We ran HSE on a vacancy of O next to a vacancy of O in monoclinic HfO2 in P21/c (in its lowest form at each charge) (remark: the pair may not be bound; its two charges lie on unlike sites or axes; not checked against measurements) and found that its transition level ε(2+/3+) measured from the VBM is 3.46 eV, its pressure derivative of the (+3/+2) level position above the valence-band maximum is -4 meV/GPa and its pressure dependence of the (+3/+2) level depth below EC, d(EC − ET)/dP is 4 meV/GPa.
We ran GGA-PBEsol on cobalt disilicide (CoSi2) in Fm-3m (cubic fluorite phase, [111] tensile loading, zero lateral and shear stresses) (remark: not checked against measurements; in r2SCAN an instability sets in before the peak) and found that its engineering tensile strain at peak stress is 30 %.
We ran PBE0-D3(BJ) on the gas-phase reaction As(NEt2)3 → As(NEt2)2 + NEt2 and found that its As-N internuclear distance to the outgoing ligand in the undissociated reactant is 1.868 Å, its total Wiberg-Mayer bond order to the leaving ligand is 0.84, its relaxed force constant of the breaking bond is 277 N/m, its atoms-in-molecules (AIM) charge on the leaving ligand in the reactant is -0.48 e and its non-ZPE-corrected dissociation energy to fragments in their unrelaxed geometries is 276 kJ mol⁻¹.
We ran rev-vdW-DF2 on the decomposition of the OH adsorbate to H and O adatoms on nickel (111) (remark: this method missed its lab check) and found that its activation barrier relative to the adsorbed reactant is 1.03 eV.
We ran HSE06-D3(BJ)//r2SCAN+rVV10 with a ωB97M-V cluster correction on the etch step (*NH)(*O)2SiF + H2O(g) → (*NH)(*O)SiF(OH) + *OH (H2O breaking the Si-O back bond; NH in place of one of the site's O neighbours) on α-cristobalite SiO2 cut along the (101) plane and hydroxylated to 4.9 Q³ Si–OH groups per nm² (lateral cell size: 1.63 nm²) (remark: r2SCAN+rVV10 missed its lab check on barriers; a higher saddle may lie on the way) and found that its Ea (from the adsorbed state) is 1.88 eV, its transition-state energy minus the sum of the isolated reactant energies is 1.23 eV and its reverse activation barrier is 1.22 eV.
When the reaction CH3* + O* → CH2* + OH* on Cu(111) is calculated with harmonic transition-state theory on rev-vdW-DF2 (remark: this method missed its lab check on barriers), the log10 of the forward rate constant in s⁻¹ at 200 °C, per site at unit coverages is 2.2, the log10 of the forward rate constant in s⁻¹ at 300 °C, per site at unit coverages is 4.1, the log10 of the forward rate constant in s⁻¹ at 400 °C, per site at unit coverages is 5.4 and the log10(k_rev/s⁻¹) at 300 °C, per site at unit coverages is 5.4.
When an In atom (bonded to 6 O; to 5 O without the defect; 3.42 Å from the defect) at an O vacancy (charge 0; the missing O was bonded to 3 In and 1 Ga; nearest metals Ga at 1.5 Å, In at 1.8 Å, In at 2.4 Å, In at 3.3 Å and Ga at 3.3 Å) in a-InGaO (In:Ga = 3:1) is calculated with r²SCAN (remark: not checked against measurements; a learned potential made the glass; with the core hole its sign may differ), the initial-state In 1s core-level binding energy shift relative to the In average in the defect-free film is -0.16 eV and the change in the atom's initial-state In 1s binding energy on introducing the defect is -0.12 eV.
When the etch step *RuF4 + *F → RuF5(g) (the Ru is an adatom, and takes F from the terrace) on Ru(0001) with 1.0 F per nm² on its terrace (1.01 nm² cell) is calculated with rev-vdW-DF2//r2SCAN+rVV10 (remark: not checked against measurements; its electronic state is in doubt; other bonds change too; the open-shell product is less sure), the overall reaction energy to the desorbed products is 4.71 eV.
When CH2 adsorbed on Ir(111)-(2×2)-O with 0.25 ML O in fcc hollows (coverage 0.98 per nm², reacted: split into CH (on Ir and O) and H (on Ir), 1 C-H bond opened) is calculated with r2SCAN+rVV10 (remark: not checked against measurements; other products may be lower), the reactive adsorption energy relative to the gas-phase molecule (negative = exothermic) is -4.57 eV.
We ran r²SCAN on 4H-SiC (P63mc) with Ga on 2.78% of the Si sites (1.3×10²¹ cm⁻³) (periodic array of neutral dopants, site beside 4 C (hexagonal), at the undoped r2SCAN lattice, site symmetry 3m, no spin-orbit coupling) (remark: not checked against measurements; another form is close in energy, and other methods may prefer it) and found that its retained spectral weight (unfolded band, Fermi surface) is 68 %, its Ga character of the band at the Fermi surface is 7.2 % and its contribution of the replaced host atom to the band at the Fermi surface before doping is 0.7 %.
We ran ωB97M-V/SMD//B3LYP-D4 with no outer waters on the solution equilibrium [Fe(H2O)6]^3+ + C2H3O3^- <=> [Fe(C2H3O3)(H2O)4]^2+ + 2 H2O with water as the solvent (ligand, in any protonation state: glycolate) (remark: this method missed its lab check; the method's mean absolute error on like measurements is 8.1 log units) and found that its log10 of the stability constant at 25 °C is 14.1 and its standard Gibbs free energy change for the reaction at 25 °C is -80.7 kJ mol⁻¹.
When an As substitutional on Ga (As(Ga)) in zinc-blende gallium(III) phosphide in F-43m (N_defect = 1E+20 cm-3, zero defect charge) is calculated with HSE06 (partly with r2SCAN force constants) + T-matrix and Boltzmann transport (remark: the same calculation in r2SCAN missed its lab check; from a small supercell, whose images affect the defect strongly; the force constants are rough), the avg. phonon-defect scattering rate (ΔM only, f = 0.5 THz) is 5e-05 ns⁻¹, the avg. phonon-defect scattering rate (ΔM only, f = 1 THz) is 0.00091 ns⁻¹, the avg. phonon-defect scattering rate (ΔM only, f = 1.5 THz) is 0.0059 ns⁻¹, the avg. phonon-defect scattering rate (ΔM only, f = 2 THz) is 0.029 ns⁻¹ and the avg. phonon-defect scattering rate (ΔM only, f = 3 THz) is 0.52 ns⁻¹.
We ran HSE06 on r2SCAN geometries on an O atom (neighbours Ga at 1.96 Å (which has 3 O), In at 2.15 Å (5 O), In at 2.29 Å (6 O), In at 2.33 Å (6 O); 3.37 Å from the defect) at an O vacancy holding one H (charge 0; as H on metal; the missing O was bonded to 2 Ga and 1 Zn; nearest metals Ga at 1.8 Å, Ga at 2.0 Å, Zn at 2.3 Å, In at 3.4 Å and In at 3.9 Å) in low-density amorphous structure of InGaZnO4 at 5.24 grams per cubic centimetre (remark: not checked against measurements; a learned potential made the glass; it may ionize in a larger cell; this form is never the stable one in HSE06) and found that its isotropic component of the ¹⁷O hyperfine tensor is -87.0 MHz, its ¹⁷O hyperfine principal value (smallest in magnitude) is -75.0 MHz, its intermediate-magnitude principal value of the ¹⁷O hyperfine tensor is -75.0 MHz and its largest-magnitude principal component of the oxygen-17 hyperfine interaction is -112 MHz.
We ran optB88-vdW//rev-vdW-DF2 on an adlayer of atomic O on Si-terminated hexagonal MoSi2(10-11) (1.07 nm² cell) (remark: not checked against measurements; the surface itself rearranges) and found that its integral formation energy per adsorbate at 11.2 nm⁻², referred to gaseous O2 is -3.77 eV, its integral formation energy per adsorbate at 13.1 nm⁻², referred to gaseous O2 is -3.77 eV, its integral formation energy per adsorbate at 15.0 nm⁻², referred to gaseous O2 is -3.74 eV and its integral formation energy per adsorbate at 21.6 nm⁻², referred to gaseous O2 is -3.67 eV.
We ran ωB97M-V//ωB97X-D3(BJ) on loss of F⁻ from gaseous SOF⁻ to give SO (remark: not checked against measurements) and found that its dissociation energy at 0 K is 1.71 eV.
We ran HISS on interstitial H near the interface of SiO2 on Si0.75Ge0.25(001) strained to Si (2.0 Å into the amorphous SiO2 from interface 2, bonded to 1 O at charge +1, bonded to 1 H at charge -1, Fermi level at the VBM of Si0.75Ge0.25, against H2 molecules) (remark: one site in one model; the defect moves or rebonds away from this site; not checked against measurements) and found that its formation energy, charge state 0 is 1.42 eV.
When gaseous AsMe2(NEt2) is calculated with PBE0-D3(BJ), the min. d(As-C) (central atom–ligand) is 1.957 Å, the max. As-C bond length (central atom to ligand) is 1.970 Å, the d_As-N (central atom-ligand bond) is 1.855 Å, the intrinsic atomic orbital charge on the central As is 0.68 e and the q_Bader(As), central atom is 1.11 e.
When SiCl2 adsorbed on the Si-terminated C54-TiSi2(111) surface precovered with 8.8 Si atoms/nm² (periodic surface cell of 1.36 square nanometres) is calculated with rev-vdW-DF2, the net QTAIM charge on the adsorbate is -0.08 e, the ΔΦ_ads is 0.01 eV and the maximum harmonic vibrational wavenumber of the adsorbate is 536 cm⁻¹.
We ran r²SCAN on an isolated In atom dissolved in a-SiO2 (OH:Si = 1:6) (charge state 0, averaged over the lowest-energy site in each cell) (remark: not checked against measurements; the glass is a bond-switching model) and found that its E_sol (ref. bulk In) is 1.89 eV and its solution energy relative to a free In atom is -0.51 eV.
We ran one-shot HSE06 on r2SCAN+rVV10 orbitals and geometries on a vacuum-separated Hf0.5Zr0.5O2 (001) slab containing 12 cation planes and constructed from the non-centrosymmetric orthorhombic structure (space group Pca2_1) (P along c, Hf and Zr ordered on alternate planes, F⁻ adsorption on the positive side and F-for-O substitution on the negative side, 1 of each per 26 Å²) (remark: not checked against measurements; rough, as the bare film leaves this phase) and found that its energy of reaction of HF with the clean slab to give surface charges and H2O, per charge pair (negative if downhill) is -1.596 eV.
We ran r2SCAN+rVV10 on the O2/NiSi(010) adsorption system, bare substrate, Pnma axes with b < a and b < c (associative (non-dissociative) adsorption at 0.89 nm⁻²) (remark: the thin slab distorts; the surface is metastable, as it has a lower form; at best metastable, as a reacted form is lower in r2SCAN+rVV10) and found that its shortest O-Si bond length between adsorbate and surface is 1.69 Å and its largest change in O–O bond distance upon adsorption is 0.286 Å.
When a vacant B lattice site in cubic boron monophosphide (q = -3, defect density 1×10²⁰ cm⁻³, RTA at 300 K, without phonon-carrier scattering) is calculated with HSE06 (partly with r2SCAN force constants) + T-matrix and Boltzmann transport (remark: the same calculation in r2SCAN missed its lab check on dopants that give free carriers; from a small supercell, whose images affect the defect strongly; a lower structure may have been missed; this charge state may not be the stable one), the vibrational frequency below which modes carry 50% of the phonon heat flux is 3.1 THz and the MFP at the 50% point of the phonon thermal conductivity accumulation function is 950 nm.
When the reaction RuO4 → RuO3* + O* at a full inhibitor layer of acetylacetone (enol) (bound by Hacac → C5H7O2* + ½ H2; 3.4 per nm²), less one molecule per cell, on bare TiN(100) (1.78 nm² cell, gas at 10 Pa) is calculated with transition-state theory on r2SCAN+rVV10 (remark: not checked against measurements; from a constrained structure, not a true saddle; its electronic state is in doubt; other bonds change too; with estimated vibrations), the log10 of the reactive sticking probability at 250 °C is 0.0.
We ran RPBE//rev-vdW-DF2 on CCHCH(O)CCC on the (110) surface of molybdenum (remark: the same calculation in rev-vdW-DF2 missed its lab check) and found that its formation energy taking CH4(g), H2O(g) and H2(g) as reference states is 7.88 eV.
When Zr(OMe)4 adsorbed on hydroxylated α-Al2O3(0001), with 15.3 bridging OH per nm² (associative (non-dissociative) adsorption at 0.73 nm⁻²) is calculated with r2SCAN+rVV10, the net atoms-in-molecules (Bader) charge on the adsorbate is -0.03 e and the adsorption-induced vacuum level shift is 0.60 eV.
When cleavage through a sheet of Zn on Si sites in the (111) plane of Si in Fd-3m (1.95 Zn per nm² or 1 per 4 primitive cells of the plane, neutral cell, cut between atomic planes 2.36 Å apart) is calculated with r²SCAN (remark: on a k-mesh that may miss the band edges), the computed Eg in the large-separation limit of rigid cleavage is 0.00 eV.
When RhF5* dissociation to RhF4* + F* on the RhAl(110) surface exposing both Al and Rh is calculated with harmonic transition-state theory on rev-vdW-DF2 (remark: this method missed its lab check on barriers), the decadic logarithm of the forward rate coefficient in s⁻¹ at 200 °C is 12.4, the decadic logarithm of the forward rate coefficient in s⁻¹ at 300 °C is 12.4, the decadic logarithm of the forward rate coefficient in s⁻¹ at 400 °C is 12.4 and the log10(k_rev/s⁻¹) at 300 °C, per site at unit coverages is -1.5.
We ran r2SCAN+rVV10//rev-vdW-DF2 on the reaction Al(N(CH3)2)2Cl* → Al(N(CH3)2)2* + Cl* on Al/Ir-terminated IrAl(110) (remark: the same calculation in rev-vdW-DF2 missed its lab check) and found that its activation barrier relative to the adsorbed reactant is 0.75 eV and its transition-state energy relative to the gas-phase reactant is -2.44 eV.
When regular gallium-oxygen bond near the interface of amorphous HfO2 on amorphous InGa3Zn2O8 (2.2 Å into the amorphous InGa3Zn2O8 from interface 1, total charge 0, reaction: Ga-O + NH3 → Ga-NH2 + H-O) is calculated with HISS (remark: one path at one site in one model; an end point may not be fully relaxed; the end is hardly a minimum; the products have a lower arrangement; not checked against measurements), the ΔEFS vs. neutral site + NH3(g) is 1.52 eV.
When a Sr substitutional on Al (Sr(Al)) in wurtzite aluminium nitride is calculated with HSE (remark: a lower state may be missing; the host's gap may be too narrow; not checked against measurements), the transition level ε(0/1+) measured from the VBM is 0.68 eV, the transition level ε(0/1+) measured down from the CBM is 4.92 eV, the transition level ε(1-/0) measured from the VBM is 1.29 eV and the transition level ε(1-/0) measured down from the CBM is 4.30 eV.
We ran ωB97X-D3(BJ) on gaseous ScCl2(OEt) (name: dichloro(ethoxo)scandium) and found that its Sc–Cl distance (center to ligand) is 2.304 Å, its Sc–O interatomic distance is 1.819 Å, its θ_Cl-Sc-Cl is 123 °, its minimum Cl-Sc-O angle is 118 ° and its ∠(Cl–Sc–O)_max is 119 °.
We ran scalar-relativistic r2SCAN on a pair of neutral Cr and Ge atoms in vacuum (different orbitals for different spins, lowest state found) and found that its spin-squared expectation value ⟨S²⟩ at 0.25 Å is 0.00, its spin-squared expectation value ⟨S²⟩ at 0.3 Å is 0.00, its spin-squared expectation value ⟨S²⟩ at 0.35 Å is 0.00, its spin-squared expectation value ⟨S²⟩ at 0.4 Å is 0.00, its spin-squared expectation value ⟨S²⟩ at 0.45 Å is 0.00 and its spin-squared expectation value ⟨S²⟩ at 0.5 Å is 0.00.